Computed values

At the HSE06 level, amorphous Si65Y35 oxynitride with 37% N (remark: a learned potential made the glass) shows a theoretical E$_{g}$ (with band tails) of 4.567 eV.
According to HSE06, melt-quenched amorphous 41.8Al$_{2}$O$_{3}$·58.2SiO$_{2}$ (remark: a learned potential made the glass) has a theoretical E$_{g}$ (with band tails) of 5.581 eV.
At the HSE06 level, amorphous Si73Sc27 oxide (remark: a learned potential made the glass) shows a theoretical E$_{g}$ (with band tails) of 5.552 eV.
According to HSE06, amorphous Si59Ta41 oxynitride with 20% N (remark: a learned potential made the glass) has a theoretical E$_{g}$ (with band tails) of 3.589 eV.
At the HSE06 level, melt-quenched amorphous Mg$_{0.55}$Si$_{0.37}$Ta$_{0.08}$O$_{1.318}$N$_{0.115}$ (remark: a learned potential made the glass) shows a theoretical E$_{g}$ (with band tails) of 4.848 eV.
At the HSE06 level, amorphous Si77Al23 oxynitride with 8% N (remark: a learned potential made the glass) shows a theoretical E$_{g}$ (with band tails) of 5.555 eV.
According to r2SCAN, melt-quenched amorphous 31.6Al$_{2}$O$_{3}$·55.3SiO$_{2}$·13.2MgO (remark: a learned potential made the glass) has a theoretical E$_{g}$ (with band tails) of 4.552 eV.
According to HSE06, melt-quenched amorphous Si$_{0.82}$La$_{0.11}$Mg$_{0.07}$O$_{1.228}$N$_{0.431}$ (remark: a learned potential made the glass) has a theoretical E$_{g}$ (with band tails) of 4.741 eV.
According to HSE06, melt-quenched amorphous 44.2SiO$_{2}$·39.5SrO·16.3La$_{2}$O$_{3}$ (remark: a learned potential made the glass) has a theoretical E$_{g}$ (with band tails) of 5.265 eV.
At the HSE06 level, melt-quenched amorphous 82.4SiO$_{2}$·5.5Al$_{2}$O$_{3}$·4.4La$_{2}$O$_{3}$·7.7MgO (remark: a learned potential made the glass) shows a theoretical E$_{g}$ (with band tails) of 5.861 eV.
At the HSE06 level, amorphous Si93La7 oxynitride with 15% N (remark: a learned potential made the glass) shows a theoretical E$_{g}$ (with band tails) of 4.732 eV.
According to HSE06, amorphous Si49La46Y5 oxynitride with 27% N (remark: a learned potential made the glass) has a theoretical E$_{g}$ (with band tails) of 4.281 eV.